Relaxed structures from a DFT study of interstitial Ni at the P core of the 90° Shockley partial in GaP (F-43m)

They can include metastable forms and reference structures, such as a clean host or a free molecule. Learned potentials proposed many of the starting structures, and made any amorphous part.

The defect in the dipole's cell (Ga288NiP288, charge +1, net moment 1 μB), relaxed in r2SCAN:
577
Lattice="18.8726 -18.9398 0.0166 21.1277 18.9398 -0.0294 0 0 15.4207" pbc="T T T"
Ga 21.847 -15.373 0.01
Ga 17.306 -12.22 0.01
P 10.557 -9.863 0.019
P 17.276 -9.854 0.007
Ga 19.507 -9.069 0.006
P 19.542 -6.705 0.007
P 26.151 -6.715 0.002
Ga 28.381 -6.02 0.01
Ga 8.266 -5.884 0.014
Ga 15.098 -5.905 0.002
Ga 21.77 -5.913 0.004
P 28.423 -3.636 0.034
P 8.178 -3.52 0.013
P 15.221 -3.542 -0.001
P 21.89 -3.547 0.004
Ga 3.659 -2.757 0.01
Ga 17.491 -2.758 0.003
Ga 24.118 -2.748 -0.004
P 17.819 -0.407 0.004
Ga 1.059 0.403 0.006
P 34.083 2.716 -0.002
P 20.331 2.762 -0.001
P 13.806 2.888 -0.005
Ga 16.004 3.608 0
Ga 22.571 3.567 -0.002
Ga 36.308 3.566 -0.016
P 16.072 5.95 0.007
P 22.681 5.926 0
P 29.427 5.853 0.03
Ga 18.279 6.723 -0.001
Ga 24.921 6.707 0.004
Ga 31.674 6.682 -0.003
P 11.672 9.05 -0.008
P 18.297 9.075 0.002
P 24.956 9.073 -0.002
Ga 13.88 9.814 0.027
Ga 20.506 9.869 -0.006
Ga 27.192 9.862 0.008
P 20.466 12.23 -0.012
P 27.166 12.232 -0.008
Ga 16.052 12.947 -0.008
Ga 22.681 13.021 -0.015
P 22.57 15.382 -0.026
Ga 18.127 16.151 -0.024
P 3.313 -0.4 0.056
Ga 7.587 0.406 0.055
Ga 29.418 3.458 0.082
P 13.855 12.161 0.067
Ga 30.644 -2.856 0.209
Ga 13.395 0.59 0.22
P 31.255 -0.576 0.726
Ga 11.145 0.593 1.314
P 33.332 -0.591 1.636
P 11.767 -3.433 1.795
P 10.551 2.836 1.83
P 16.327 -16.168 1.931
Ga 18.544 -15.367 1.936
P 18.429 -13.01 1.934
P 25.042 -12.979 1.915
Ga 13.915 -12.251 1.938
Ga 20.646 -12.222 1.933
P 13.91 -9.865 1.933
P 20.612 -9.862 1.931
P 27.22 -9.857 1.917
Ga 16.155 -9.07 1.937
Ga 22.825 -9.07 1.932
Ga 29.443 -9.143 1.931
Ga 9.439 -9.034 1.95
P 29.437 -6.807 1.941
P 16.194 -6.697 1.942
P 22.853 -6.713 1.93
P 9.45 -6.637 1.937
Ga 18.44 -5.916 1.937
Ga 25.068 -5.94 1.932
Ga 11.708 -5.824 1.876
P 18.564 -3.55 1.942
P 25.144 -3.578 1.928
P 4.825 -3.532 1.945
Ga 33.748 -2.911 1.925
Ga 20.811 -2.751 1.931
Ga 14.115 -2.708 1.907
P 27.733 -0.482 1.885
P 21.107 -0.394 1.924
Ga 23.353 0.419 1.89
Ga 37.768 0.414 1.89
P 4.073 2.766 1.92
P 17.038 2.763 1.929
P 23.684 2.766 1.922
Ga 32.847 3.44 1.928
Ga 25.964 3.536 1.93
Ga 6.24 3.616 1.89
Ga 19.255 3.56 1.93
Ga 12.716 3.674 1.904
P 32.795 5.841 1.917
P 19.359 5.919 1.928
P 26.049 5.905 1.93
P 12.765 5.998 1.927
Ga 8.367 6.745 1.876
Ga 14.981 6.718 1.934
Ga 21.579 6.719 1.928
P 14.987 9.06 1.949
P 21.613 9.082 1.924
P 28.334 9.062 1.936
Ga 17.19 9.846 1.931
Ga 23.839 9.874 1.924
P 17.152 12.199 1.929
P 23.812 12.24 1.917
Ga 19.349 13.003 1.917
Ga 26.041 13.041 1.921
P 19.238 15.362 1.903
Ga 21.431 16.169 1.9
P 21.122 18.532 1.9
Ga 31.629 -6.042 2.031
Ga 27.358 -2.867 1.967
Ga 7.057 -2.694 1.977
P 14.612 -0.386 1.98
Ga 4.444 0.412 1.974
Ga 16.819 0.405 1.951
Ga 28.31 6.67 1.962
P 6.734 -0.336 2.096
P 30.499 2.666 2.066
P 31.578 -3.7 2.155
Ga 29.874 0.385 2.381
P 11.315 -0.356 3.544
Ga 34.311 0.388 3.702
Ga 26.116 -9.111 3.85
P 12.813 -6.635 3.835
Ga 10.744 -2.656 3.773
P 24.378 -0.412 3.826
P 36.608 -0.412 3.754
Ga 1.079 0.407 3.839
Ga 26.588 0.368 3.763
P 34.056 2.738 3.833
P 13.745 2.77 3.818
P 7.286 2.889 3.837
Ga 36.304 3.554 3.822
Ga 9.48 3.668 3.775
P 9.467 6.002 3.798
P 24.975 9.092 3.849
P 20.46 12.218 3.844
P 27.219 12.287 3.844
Ga 22.672 13.011 3.841
P 22.556 15.371 3.83
Ga 18.125 16.171 3.819
P 19.652 -16.173 3.862
Ga 21.854 -15.372 3.865
P 15.07 -13.022 3.86
P 21.746 -13.017 3.861
Ga 17.304 -12.228 3.86
Ga 23.948 -12.225 3.856
P 10.559 -9.868 3.872
P 17.278 -9.863 3.86
P 23.909 -9.874 3.857
Ga 19.508 -9.076 3.86
Ga 12.793 -9.029 3.854
P 26.116 -6.771 3.857
P 19.545 -6.713 3.859
Ga 28.337 -6.094 3.867
Ga 15.079 -5.877 3.867
Ga 21.77 -5.918 3.858
Ga 8.336 -5.783 3.871
P 28.339 -3.776 3.873
P 21.883 -3.557 3.857
P 34.84 -3.617 3.867
P 15.174 -3.505 3.876
P 8.355 -3.367 3.872
Ga 3.637 -2.767 3.862
Ga 24.106 -2.769 3.856
Ga 17.466 -2.742 3.868
P 3.31 -0.407 3.861
P 17.805 -0.392 3.916
Ga 13.529 0.399 3.896
Ga 20.059 0.408 3.878
P 27.075 2.703 3.865
P 20.34 2.763 3.856
Ga 15.954 3.55 3.853
Ga 22.581 3.566 3.852
P 16.047 5.908 3.86
P 22.691 5.93 3.852
P 29.425 5.859 3.917
Ga 11.674 6.747 3.852
Ga 18.259 6.697 3.855
Ga 24.933 6.719 3.854
Ga 31.679 6.675 3.854
P 11.668 9.08 3.859
P 18.287 9.054 3.854
Ga 13.887 9.808 3.881
Ga 20.496 9.857 3.852
Ga 27.217 9.898 3.856
P 13.869 12.145 3.916
Ga 16.051 12.965 3.86
Ga 29.402 3.471 3.983
Ga 30.451 -2.915 4.095
Ga 7.716 0.586 4.081
P 29.883 -0.612 4.646
Ga 9.964 0.589 5.184
P 27.811 -0.606 5.525
P 33.434 -0.463 5.677
Ga 37.735 0.403 5.696
P 10.522 2.832 5.686
Ga 12.726 3.586 5.749
Ga 8.372 6.738 5.742
P 21.125 18.541 5.729
P 16.306 -16.176 5.782
Ga 18.53 -15.378 5.788
P 18.421 -13.017 5.791
P 25.041 -12.978 5.795
Ga 13.948 -12.214 5.788
Ga 20.64 -12.229 5.79
P 20.607 -9.868 5.789
P 27.221 -9.858 5.778
P 13.926 -9.841 5.778
Ga 16.168 -9.06 5.786
Ga 22.82 -9.076 5.784
Ga 29.437 -9.121 5.805
Ga 9.44 -9.035 5.799
P 29.433 -6.785 5.812
P 16.206 -6.695 5.782
P 22.845 -6.72 5.787
P 9.449 -6.639 5.797
Ga 25.061 -5.96 5.787
Ga 18.45 -5.914 5.786
Ga 11.705 -5.825 5.781
P 4.804 -3.556 5.782
P 18.576 -3.552 5.785
P 25.134 -3.606 5.787
P 11.757 -3.431 5.78
Ga 27.346 -2.913 5.774
Ga 20.822 -2.752 5.787
Ga 33.737 -2.829 5.782
Ga 7.025 -2.712 5.782
Ga 14.079 -2.686 5.826
P 21.145 -0.399 5.791
Ga 4.306 0.41 5.811
Ga 16.681 0.408 5.84
Ga 23.38 0.418 5.778
P 4.068 2.772 5.78
P 17.02 2.759 5.786
P 23.678 2.769 5.782
Ga 25.947 3.545 5.772
Ga 32.924 3.542 5.799
Ga 6.245 3.617 5.788
Ga 19.248 3.551 5.781
P 12.754 5.936 5.765
P 19.355 5.914 5.783
P 26.044 5.913 5.783
P 32.844 5.91 5.778
Ga 14.965 6.697 5.787
Ga 21.578 6.711 5.78
Ga 28.295 6.7 5.817
P 14.981 9.043 5.803
P 21.611 9.073 5.778
P 28.329 9.081 5.791
Ga 17.188 9.831 5.78
Ga 23.837 9.863 5.776
P 17.157 12.183 5.776
P 23.805 12.228 5.768
Ga 19.348 13.008 5.768
Ga 26.032 13.023 5.767
P 19.236 15.372 5.751
Ga 21.431 16.177 5.754
Ga 31.639 -6.046 5.858
P 31.611 -3.705 5.937
P 6.506 -0.389 5.856
P 14.383 -0.331 5.945
P 30.689 2.702 5.92
Ga 31.297 0.407 6.218
P 9.791 -0.38 7.396
Ga 10.406 -2.681 7.622
P 24.545 -0.405 7.642
Ga 26.852 0.39 7.6
Ga 34.541 0.371 7.565
Ga 9.491 3.636 7.629
P 19.645 -16.174 7.717
Ga 21.848 -15.373 7.721
P 15.074 -13.012 7.719
P 21.75 -13.012 7.717
Ga 17.306 -12.22 7.72
Ga 23.945 -12.188 7.712
P 10.559 -9.859 7.729
P 17.277 -9.854 7.718
P 23.922 -9.838 7.712
Ga 12.802 -9.052 7.71
Ga 19.508 -9.068 7.717
Ga 26.138 -9.069 7.705
P 12.84 -6.673 7.69
P 19.545 -6.704 7.718
P 26.16 -6.715 7.715
Ga 28.378 -5.964 7.732
Ga 8.266 -5.884 7.725
Ga 15.1 -5.903 7.713
Ga 21.773 -5.913 7.716
P 28.441 -3.596 7.735
P 34.841 -3.648 7.692
P 8.178 -3.52 7.723
P 15.223 -3.541 7.71
P 21.898 -3.547 7.716
Ga 3.659 -2.757 7.72
Ga 17.493 -2.756 7.715
Ga 24.13 -2.753 7.712
P 17.829 -0.406 7.718
P 36.747 -0.421 7.654
Ga 1.06 0.403 7.717
Ga 20.068 0.407 7.707
P 27.111 2.737 7.677
P 34.083 2.713 7.709
P 7.332 2.781 7.695
P 20.335 2.762 7.711
P 13.804 2.888 7.705
Ga 16.003 3.61 7.711
Ga 22.577 3.563 7.709
Ga 36.308 3.565 7.695
P 22.683 5.924 7.71
P 29.431 5.867 7.739
P 9.462 5.973 7.663
P 16.07 5.952 7.717
Ga 11.675 6.712 7.691
Ga 18.277 6.724 7.71
Ga 24.924 6.704 7.712
Ga 31.678 6.688 7.708
P 11.672 9.047 7.7
P 18.296 9.076 7.712
P 24.956 9.071 7.707
Ga 13.881 9.808 7.732
Ga 20.505 9.87 7.704
Ga 27.192 9.863 7.719
P 20.466 12.231 7.698
P 27.166 12.233 7.703
Ga 16.053 12.944 7.699
Ga 22.681 13.021 7.696
P 22.569 15.382 7.685
Ga 18.13 16.15 7.683
P 3.313 -0.4 7.767
Ga 7.587 0.406 7.766
Ga 29.417 3.48 7.791
P 13.858 12.151 7.767
Ga 30.664 -2.899 7.92
Ga 13.394 0.59 7.93
P 31.277 -0.608 8.428
Ga 11.142 0.594 9.026
P 33.334 -0.604 9.344
P 11.767 -3.433 9.505
P 10.55 2.836 9.54
P 16.326 -16.169 9.641
Ga 18.543 -15.367 9.646
P 18.429 -13.01 9.645
P 25.041 -12.979 9.626
Ga 13.914 -12.252 9.648
Ga 20.646 -12.221 9.644
P 13.91 -9.866 9.643
P 20.614 -9.86 9.642
P 27.219 -9.859 9.628
Ga 16.155 -9.069 9.648
Ga 22.828 -9.066 9.642
Ga 29.441 -9.144 9.638
P 29.436 -6.813 9.641
P 22.859 -6.708 9.642
P 9.45 -6.635 9.648
Ga 18.443 -5.914 9.647
Ga 25.075 -5.932 9.64
Ga 11.709 -5.823 9.587
P 25.174 -3.569 9.64
Ga 33.762 -2.926 9.632
Ga 14.115 -2.707 9.617
Ga 20.818 -2.746 9.639
P 27.712 -0.455 9.595
P 21.154 -0.393 9.627
Ga 23.427 0.408 9.589
Ga 37.763 0.413 9.596
P 4.073 2.765 9.631
P 17.038 2.765 9.639
P 23.699 2.762 9.626
Ga 32.839 3.435 9.636
Ga 25.978 3.528 9.631
Ga 6.239 3.616 9.6
Ga 19.255 3.561 9.638
Ga 12.716 3.674 9.615
P 32.795 5.839 9.627
P 19.359 5.921 9.638
P 26.054 5.901 9.634
P 12.764 5.997 9.637
Ga 8.367 6.744 9.587
Ga 14.98 6.719 9.645
Ga 21.579 6.719 9.636
P 21.613 9.082 9.634
P 28.335 9.065 9.646
Ga 17.189 9.846 9.641
Ga 23.84 9.873 9.633
P 17.151 12.199 9.638
P 23.812 12.239 9.627
Ga 19.348 13.004 9.627
Ga 26.041 13.041 9.632
P 19.236 15.363 9.613
Ga 21.429 16.169 9.611
P 21.119 18.531 9.609
Ga 9.44 -9.032 9.661
P 16.196 -6.696 9.652
Ga 31.636 -6.073 9.736
P 4.825 -3.532 9.656
P 18.569 -3.547 9.651
Ga 27.392 -2.817 9.66
Ga 7.056 -2.694 9.688
P 14.612 -0.385 9.69
Ga 4.443 0.412 9.685
Ga 16.82 0.406 9.659
Ga 28.311 6.674 9.672
P 14.986 9.061 9.659
P 6.734 -0.336 9.807
P 30.492 2.661 9.763
P 31.607 -3.741 9.852
Ga 29.885 0.367 10.037
P 11.315 -0.356 11.255
Ga 34.311 0.385 11.419
P 12.813 -6.635 11.545
Ga 10.744 -2.656 11.484
P 36.607 -0.413 11.463
Ga 1.077 0.407 11.549
Ga 26.638 0.392 11.506
P 34.051 2.734 11.542
P 13.745 2.771 11.529
P 7.286 2.888 11.548
Ga 36.3 3.552 11.532
Ga 9.479 3.667 11.486
P 9.467 6.002 11.509
P 22.555 15.371 11.541
Ga 18.125 16.17 11.533
P 19.651 -16.173 11.572
Ga 21.854 -15.372 11.575
P 15.069 -13.024 11.57
P 21.746 -13.017 11.571
Ga 17.303 -12.228 11.571
Ga 23.948 -12.224 11.566
P 10.559 -9.868 11.582
P 17.278 -9.863 11.571
P 23.91 -9.873 11.568
Ga 19.508 -9.075 11.569
Ga 26.117 -9.108 11.56
Ga 12.793 -9.029 11.564
P 26.12 -6.767 11.567
P 19.548 -6.711 11.569
Ga 28.342 -6.091 11.565
Ga 15.08 -5.877 11.576
Ga 21.772 -5.914 11.567
Ga 8.336 -5.783 11.581
P 28.36 -3.775 11.559
P 21.889 -3.552 11.563
P 34.841 -3.621 11.584
P 15.175 -3.505 11.585
P 8.355 -3.367 11.583
Ga 3.636 -2.767 11.573
Ga 24.113 -2.761 11.559
Ga 17.467 -2.741 11.575
P 3.308 -0.407 11.571
P 17.812 -0.391 11.618
P 24.419 -0.405 11.559
Ga 13.529 0.4 11.606
Ga 20.07 0.407 11.571
P 27.074 2.728 11.584
P 20.343 2.763 11.562
Ga 15.954 3.552 11.562
Ga 22.586 3.564 11.553
P 16.046 5.91 11.571
P 22.693 5.928 11.558
P 29.427 5.857 11.624
Ga 11.674 6.745 11.561
Ga 18.259 6.698 11.565
Ga 24.935 6.717 11.558
Ga 31.679 6.675 11.563
P 11.669 9.077 11.565
P 18.286 9.055 11.565
P 24.975 9.091 11.557
Ga 13.888 9.805 11.596
Ga 20.496 9.857 11.562
Ga 27.217 9.897 11.567
P 13.871 12.141 11.633
P 20.458 12.218 11.555
P 27.219 12.287 11.555
Ga 16.052 12.962 11.571
Ga 22.671 13.011 11.552
Ga 29.401 3.468 11.688
Ga 30.489 -2.939 11.771
Ga 7.716 0.585 11.792
P 29.984 -0.638 12.239
Ga 9.964 0.589 12.895
P 27.968 -0.597 13.188
Ga 27.33 -2.909 13.429
P 33.456 -0.465 13.403
Ga 37.733 0.402 13.406
P 10.523 2.832 13.396
P 21.124 18.541 13.439
P 16.304 -16.176 13.491
Ga 18.529 -15.378 13.498
P 18.42 -13.018 13.501
P 25.042 -12.978 13.505
Ga 13.945 -12.217 13.498
Ga 20.639 -12.229 13.5
P 20.606 -9.868 13.499
P 27.223 -9.858 13.487
P 13.925 -9.843 13.488
Ga 16.167 -9.062 13.496
Ga 22.819 -9.076 13.493
Ga 29.441 -9.127 13.511
Ga 9.439 -9.037 13.509
P 29.443 -6.79 13.507
P 16.205 -6.696 13.492
P 22.845 -6.72 13.497
P 9.449 -6.64 13.507
Ga 25.059 -5.954 13.491
Ga 18.449 -5.914 13.495
Ga 11.705 -5.826 13.491
P 4.804 -3.556 13.493
P 18.575 -3.553 13.492
P 25.125 -3.6 13.492
P 11.757 -3.431 13.49
Ga 20.82 -2.753 13.492
Ga 33.735 -2.831 13.499
Ga 7.024 -2.712 13.492
Ga 14.079 -2.686 13.535
P 21.132 -0.399 13.495
Ga 4.305 0.409 13.521
Ga 16.682 0.408 13.543
Ga 23.357 0.429 13.475
P 4.068 2.772 13.49
P 17.021 2.759 13.494
P 23.672 2.775 13.491
Ga 32.916 3.535 13.509
Ga 6.245 3.617 13.499
Ga 12.726 3.586 13.46
Ga 19.249 3.55 13.487
Ga 25.937 3.559 13.481
P 12.754 5.937 13.476
P 19.356 5.913 13.491
P 26.041 5.922 13.495
P 32.841 5.904 13.488
Ga 8.372 6.738 13.452
Ga 14.965 6.698 13.5
Ga 21.579 6.71 13.487
Ga 28.297 6.695 13.527
P 14.981 9.045 13.519
P 21.611 9.073 13.487
P 28.329 9.078 13.501
Ga 17.188 9.831 13.493
Ga 23.838 9.862 13.485
P 17.156 12.183 13.49
P 23.805 12.226 13.478
Ga 19.348 13.008 13.48
Ga 26.032 13.023 13.477
P 19.235 15.371 13.465
Ga 21.43 16.176 13.466
Ga 31.644 -6.037 13.576
P 6.505 -0.389 13.566
P 30.68 2.687 13.623
P 31.601 -3.697 13.656
P 14.383 -0.331 13.652
Ga 31.303 0.393 13.891
P 9.791 -0.38 15.106
Ni 28.151 -1.374 15.204
Ga 10.406 -2.681 15.332
Ga 34.55 0.377 15.286
Ga 9.492 3.636 15.34
P 19.644 -16.174 15.427
P 15.074 -13.011 15.429
P 21.75 -13.012 15.428
Ga 23.945 -12.189 15.422
P 23.921 -9.839 15.422
Ga 12.8 -9.055 15.42
Ga 26.137 -9.073 15.414
P 12.839 -6.675 15.4
P 34.836 -3.645 15.411
P 24.454 -0.389 15.376
P 36.754 -0.42 15.37
Ga 20.051 0.408 15.41
Ga 26.692 0.451 15.392
P 7.333 2.781 15.405
P 27.09 2.751 15.396
P 9.463 5.974 15.373
Ga 11.675 6.713 15.402
